DFT results

| Compound | Symmetry | System | Method | Remark | Result | expt. |
|---|---|---|---|---|---|---|
| cubic Ga1 Li2 Pd1 | F-43m | - | DFT (PBEsol) | - | lattice parameter a 6.0109 angstrom | - |
| wurtzite GaN co-doped with Zn (33.3% of cation sites) and Nb (16.7% of cation sites) | - | stress-free, one quasi-random Ga24Zn16Nb8N48 cell | DFT (PBEsol) | not checked against measurements | lattice parameter a 3.258 angstrom; unit-cell parameter c 5.205 angstrom | - |
| layered hexagonal (held flat) AlN with Sc on 50% of the cation sites, with the dopants confined to every second basal plane | - | stress-free, Al24Sc24N48 cell | DFT (PBEsol) | - | lattice parameter a 3.516 angstrom; unit-cell parameter c 4.332 angstrom | - |
| wurtzite Al0.75Sc0.25N:Hf with 6.25% cation-site substitution and 2.08% of cation sites vacant for charge compensation | - | (0001) film at -2% biaxial strain, one quasi-random Al32Sc12Hf3N48 cell | DFT (PBEsol) | not checked against measurements | lattice parameter a 3.216 angstrom; unit-cell parameter c 5.026 angstrom | - |
| hexagonal Be2 Zr1 | P6/mmm | - | DFT (r2SCAN) | the lattice has imaginary phonons at 295 K in one or more functionals | lattice parameter a 3.816 angstrom; c-axis length 3.248 angstrom | a = 3.82, c = 3.24 Å (AlB2 type, X-ray diffraction) |
| layered hexagonal (held flat) Al0.67Sc0.33N with Ga on 8.33% of the cation sites | - | clamped to the wurtzite phase's (0001) plane at -3% biaxial strain, one quasi-random Al28Sc16Ga4N48 cell | DFT (r2SCAN) | not checked against measurements | lattice parameter a 3.170 angstrom; unit-cell parameter c 4.773 angstrom | - |
| Y-substituted polar orthorhombic ZrO2 with Y on 6.25% of cation sites and 1.56% of the O sites vacant to compensate it | - | (001) film at +2% biaxial strain, one quasi-random Zr30Y2O63 cell | r²SCAN+rVV10 | not checked against measurements | lattice parameter a 5.386 angstrom; cell parameter b 5.178 angstrom; unit-cell parameter c 5.052 angstrom | - |
| a (001) superlattice of rutile TiO2 and ZrO2 | - | 7 and 1 cation planes in turn, stress-free, space group Pmna, the ideal rutile cell's axes a ≤ b | r²SCAN+rVV10 | not checked against measurements | lattice parameter a 4.624 angstrom; unit-cell edge length b 4.624 angstrom; c-axis length 2.994 angstrom; V/f.u. 32.00 Å3; maximum deviation of the cell angles from 90° 0.6 degrees | - |
| TiO2/ZrO2 superlattice (rutile phase, (110) stacking) | - | 2 and 1 cation planes in turn, stress-free, space group P-1, the ideal rutile cell's axes a ≤ b | r²SCAN+rVV10 | not checked against measurements; the rutile cell can't hold a distortion that may lower it | lattice parameter a 4.699 angstrom; unit-cell edge length b 4.714 angstrom; c-axis length 3.078 angstrom; V/f.u. 34.07 Å3; maximum deviation of the cell angles from 90° 1.6 degrees | - |
| Ga-doped rocksalt Al0.67Sc0.33N with 16.7% of the cation sites substituted | - | stress-free, one quasi-random Al24Sc16Ga8N48 cell | DFT (PBEsol) | - | lattice parameter a 4.238 angstrom | - |
| planar-constrained hexagonal h-GaN with 8.33% of the cations replaced by Lu | - | clamped to the wurtzite phase's (0001) plane at +3% biaxial strain, one quasi-random Ga44Lu4N48 cell | DFT (r2SCAN) | not checked against measurements | lattice parameter a 3.325 angstrom; unit-cell parameter c 4.807 angstrom | - |
| wurtzite AlN with 50% Ga on the cation sublattice | - | stress-free, one quasi-random Al24Ga24N48 cell | r²SCAN+rVV10 | - | lattice parameter a 3.138 angstrom; unit-cell parameter c 5.082 angstrom | - |